Formula & Case & Method & Remark & Result \\
\hline
clean GaP(110) & reaction PH2C(CH3)3(g) → PHC(CH3)3* + H* (dissociative adsorption; PHC(CH3)3 goes to the Ga atom and H to the P atom) at two bonded surface atoms (bare Ga and bare P), 1.25 nm² cell & HSE06-D3(BJ)//r2SCAN+rVV10 & its k-points omit Γ, so the gap may be too wide & theoretical gap of the thin slab with its surface states (before the step) 2.34 eV; highest occupied level of the slab (before the step, relative to vacuum) -6.03 eV; lowest unoccupied level of the slab (before the step, relative to vacuum) -3.69 eV; theoretical gap of the thin slab with its surface states (at the transition state) 2.38 eV; theoretical gap of the thin slab with its surface states (with the products adsorbed) 2.31 eV \\
amorphous Al2O3 with 7.2 F per nm² & etch step *AlF2 + *O + HF(g) + H2O(g) → *AlF2-F + *O-H + H2O(g), where F is shared with Al (HF splitting its H-F bond over AlF2 and O, with H2O as the proton's relay), at a site with one Al that starts bonded to F at 1.65, F at 1.72, O at 1.79 and O at 1.82 Å, 1.11 nm² cell & HSE06-D3(BJ)//r2SCAN+rVV10 & one patch of a glass that a learned potential made; one site of one small amorphous model; other bonds change too; the surface is metastable, as it has a lower form & theoretical gap of the thin slab with its surface states (after the step, with any gaseous product gone) 5.63 eV; highest occupied level of the slab (after the step, with any gaseous product gone, relative to vacuum) -9.41 eV; lowest unoccupied level of the slab (after the step, with any gaseous product gone, relative to vacuum) -3.78 eV \\
β-Si3N4(0001) slab with 6.0 NH2 and 6.0 NH surface sites per nm² & reaction N-GaMe2* + N2H4 → N-GaMe(NHNH2)* + CH4 (co-reactant's ligand exchange; following N-H* + GaMe3 → N-GaMe2* + CH4; the grafted Ga is bonded to one N and one NH2 of the surface), periodic cell with a 1.50 nm² cross section & HSE06-D3(BJ)//r2SCAN+rVV10 & - & theoretical gap of the thin slab with its surface states (before the step) 4.36 eV; highest occupied level of the slab (before the step, relative to vacuum) -5.21 eV; lowest unoccupied level of the slab (before the step, relative to vacuum) -0.85 eV; theoretical gap of the thin slab with its surface states (after the step, with any gaseous product gone) 4.01 eV; highest occupied level of the slab (after the step, with any gaseous product gone, relative to vacuum) -4.84 eV; lowest unoccupied level of the slab (after the step, with any gaseous product gone, relative to vacuum) -0.83 eV \\
(101) face of α-cristobalite (SiO2) bearing 4.9 single silanols (≡Si–OH) per square nanometre & reaction O-GaMe2* + OH → O-GaMe(CH2)* + H2O (hydrogen abstraction by a radical; following O-H* + GaMe3 → O-GaMe2* + CH4; the grafted Ga is bonded to one O and one OH of the surface), periodic cell with a 1.63 nm² cross section & r2SCAN+rVV10 & the saddle may be that of another motion & theoretical gap of the thin slab with its surface states (at the transition state) 1.74 eV \\
dimerized Si(100)-(2×1) with one terminal Si-H bond per dimer atom & etch step (*Si)2(*SiH)SiH + F2(g) → (*Si)(*SiH)SiHF + *SiF (F2 breaking the Si-Si back bond; doped with As; As in place of a subsurface Si, two bonds from the site), periodic slab with a lateral area of 1.18 nm² & HSE06-D3(BJ)//r2SCAN+rVV10 & for very heavy doping, and the dopant's effect is uncertain by about 0.1 eV; its electronic state is in doubt; its k-points omit Γ, so the gap may be too wide & theoretical gap of the thin slab with its surface states (after the step, with any gaseous product gone) 0.19 eV; highest occupied level of the slab (after the step, with any gaseous product gone, relative to vacuum) -3.74 eV; lowest unoccupied level of the slab (after the step, with any gaseous product gone, relative to vacuum) -3.54 eV \\
diamond(100)-(2×1), with one H on each dimer atom & etch step (*C)2(*CH)CH + NF2(g) → (*C)2(*CH)C• + NHF2(g) (NF2• taking H), 1.01 nm² cell & r2SCAN+rVV10 & its k-points omit Γ, so the gap may be too wide & theoretical gap of the thin slab with its surface states (before the step) 4.36 eV; theoretical gap of the thin slab with its surface states (at the transition state) 1.70 eV; theoretical gap of the thin slab with its surface states (after the step, with any gaseous product gone) 2.60 eV \\
(110) surface of germanium with every outermost atom terminated by a single hydrogen atom & etch step (*Ge)(*GeH)GeCl2 + HCl(g) → (*GeH)GeCl3 + *GeH (HCl breaking the Ge-Ge back bond; once the site has reacted with 1 HCl), periodic slab with a lateral area of 1.36 nm² & HSE06-D3(BJ)//r2SCAN+rVV10 & its k-points omit Γ, so the gap may be too wide; the group breaks off before the etchant binds & theoretical gap of the thin slab with its surface states (at the transition state) 0.80 eV \\
(100) surface of Si0.5Ge0.5 in the 2×1 reconstruction with one H at each end of every dimer & etch step (*Ge)2(*GeH)SiH + H2O2(g) → (*Ge)(*GeH)SiH(OH) + *Ge(OH) (H2O2 breaking the Si-Ge back bond), site: Si, initial bonds: H 1.49 Å, Ge 2.38 Å, Ge 2.39 Å, Ge 2.45 Å, bond broken: 2.39 Å, cell area: 1.22 nm² & HSE06-D3(BJ)//r2SCAN+rVV10 & its k-points omit Γ, so the gap may be too wide; one random arrangement of the alloy & theoretical gap of the thin slab with its surface states (before the step) 2.07 eV; highest occupied level of the slab (before the step, relative to vacuum) -5.27 eV; lowest unoccupied level of the slab (before the step, relative to vacuum) -3.20 eV; theoretical gap of the thin slab with its surface states (after the step, with any gaseous product gone) 2.19 eV; highest occupied level of the slab (after the step, with any gaseous product gone, relative to vacuum) -5.22 eV; lowest unoccupied level of the slab (after the step, with any gaseous product gone, relative to vacuum) -3.03 eV \\